First-principles data

α-cristobalite SiO2(101) surface with 4.9 single silanol groups per nm², band of the C-H stretch of CH3 bonded to N (2 modes per cell) at the reacting site after the step O-HfCl3* + Me2NNH2 → O-HfCl2(NHNMe2)* + HCl (earlier: HfCl4 binds at O-H and loses Cl as HCl), cell area 1.6 nm²
functional: DFT (PBEsol)
remark: such values missed their lab check in r2SCAN+rVV10; the product may have lower forms
ω_harm (intensity-weighted mean): 3019 cm^-1